DFT results

We ran r²SCAN on Ru4AlSi3 in I4/mmm, no. 139 and found that its elastic shear modulus is 126 GPa and its elastic modulus is 326 GPa.
We ran r2SCAN+rVV10 on Li4Pd2Sn in R-3m, no. 166 and found that its elastic shear modulus is 24 GPa and its elastic modulus is 64 GPa.
We ran PBEsol on NbMnB3 in Cmcm, no. 63 and found that its elastic shear modulus is 229 GPa and its elastic modulus is 547 GPa.
We ran r²SCAN on HfTa3C4 in P2/c, no. 13 and found that its elastic shear modulus is 225 GPa and its elastic modulus is 546 GPa.